When Os substituting for Hf (Os_{Hf}) in baddeleyite-type hafnium(IV) oxide (charge -3, spin 1/2, about C1 symmetry, nucleus: Hf with 7 O at 2.05 to 2.21 Å, 3.52 Å from the atom with the most spin, mean of 2 alike) is calculated with hybrid DFT (HSE06) (remark: this charge is never the stable one), the Voronoi atomic spin population ρ is 0.003 electrons and the atomic d spin population ρ_d (PAW sphere) is 0.003 electrons. We ran PBEsol on HSE06 geometries on Os substituting for Ga (Os_{Ga}) in wurtzite gallium mononitride (charge +3, spin 1, about C3v symmetry, nucleus: Os with 4 N at 1.86 to 1.88 Å, part of the defect and with the most spin) and found that its Voronoi atomic spin population ρ is 0.971 electrons. When a pair made of vanadium substituting for Si and a native C interstitial in 4H-carborundum (4H polytype, charge 0, spin 1/2, on the quasi-cubic site of Si, about Cs symmetry, nucleus: Si with 4 C at 1.86 to 1.90 Å, 3.11 Å from the atom with the most spin, mean of 2 alike) is calculated with DD-PBE0 on HSE06 geometries, the Voronoi atomic spin population ρ is 0.007 electrons. We ran hybrid DFT (HSE06) on Os substituting for Zr (Os_{Zr}) in baddeleyite (zirconium(IV) oxide) (charge +2, spin 1, about C1 symmetry, nucleus: Os with 7 O at 1.88 to 2.10 Å, part of the defect and with the most spin) and found that its Voronoi atomic spin population ρ is 1.353 electrons, its s-projected spin magnetization within the atom's PAW sphere is 0.070 electrons, its p-projected spin magnetization within the atom's PAW sphere is 0.014 electrons, its atomic d spin population ρ_d (PAW sphere) is 1.350 electrons and its f-electron spin density integrated over the atomic PAW sphere is -0.012 electrons. We ran DD-PBE0 on HSE06 geometries on a pair made of W substituting for Hf and interstitial H (W_{Hf}–Hᵢ) in hafnium zirconate (space group Pc) (polar orthorhombic phase, Hf and Zr in alternate (001) planes, charge -1, spin 1, about C1 symmetry, nucleus: Zr with 7 O at 2.04 to 2.26 Å, 3.41 Å from the atom with the most spin) and found that its Voronoi atomic spin population ρ is 0.006 electrons. When Bi on Si's site next to a vacancy of Si in diamond cubic Si (space group Fd-3m) (charge 0, spin 1/2, about Cs symmetry, nucleus: Si with 3 Si at 2.34 to 2.35 Å and 1 Bi at 2.71 Å, 4.52 Å from the atom with the most spin, mean of 2 alike) is calculated with r2SCAN on HSE06 geometries (remark: the ground state is unsure; may be spin-contaminated), the Voronoi atomic spin population ρ is 0.091 electrons. When a pair made of Hf substituting for Si and a N vacancy (Hf_{Si}–V_{N}) in beta-trisilicon tetranitride (charge -2, spin 1/2, on the N site with 3 Si at a mean 1.74 Å, about Cs symmetry, nucleus: Si with 3 N at 1.80 to 1.82 Å, 2.62 Å from the atom with the most spin, mean of 2 alike) is calculated with PBEsol on HSE06 geometries, the Voronoi atomic spin population ρ is 0.097 electrons. We ran r2SCAN on HSE06 geometries on Si on Hf's site next to a vacancy of O in HfSiO4 (space group I41/amd) (charge +1, spin 1/2, about Cs symmetry, nucleus: O with 1 Si at 1.63 Å and 2 Hf at 2.09 to 2.31 Å, 3.27 Å from the atom with the most spin, mean of 2 alike) (remark: this charge is never the stable one) and found that its Voronoi atomic spin population ρ is 0.019 electrons. We ran PBEsol on HSE06 geometries on Mo substituting for Al (Mo_{Al}) in corundum (aluminum(III) oxide) (charge 0, spin 3/2, about C3 symmetry, nucleus: Al with 6 O at 1.82 to 1.99 Å, 3.27 Å from the atom with the most spin, mean of 3 alike) and found that its Voronoi atomic spin population ρ is 0.006 electrons. We ran r2SCAN on HSE06 geometries on a pair made of N substituting for O and Zn substituting for Sn (N_{O}–Zn_{Sn}) in tetragonal rutile tin(IV) oxide (charge -2, spin 1/2, about C2v symmetry, nucleus: O with 2 Sn at 1.98 to 2.00 Å and 1 Zn at 2.14 Å, 2.95 Å from the atom with the most spin, mean of 4 alike) and found that its Voronoi atomic spin population ρ is 0.007 electrons. When Mn substituting for Si (Mn_{Si}) in zinc-blende SiGe (an ordered alloy, charge -1, spin 2, about Cs symmetry, nucleus: Ge with 3 Si at 2.36 to 2.40 Å and 1 Mn at 2.47 Å, 2.47 Å from the atom with the most spin, mean of 2 alike) is calculated with DD-PBE0 on HSE06 geometries (remark: may be spin-contaminated), the Voronoi atomic spin population ρ is -0.017 electrons. We ran PBEsol on HSE06 geometries on N on Ge's site next to a vacancy of Ge in diamond-cubic Ge (space group Fd-3m) (at the measured lattice, charge 0, spin 1/2, about Cs symmetry, nucleus: Ge with 4 Ge at 2.44 to 2.47 Å, 4.17 Å from the atom with the most spin, mean of 2 alike) (remark: probably depends on the cell's size; sensitive to the k-mesh) and found that its Voronoi atomic spin population ρ is 0.032 electrons.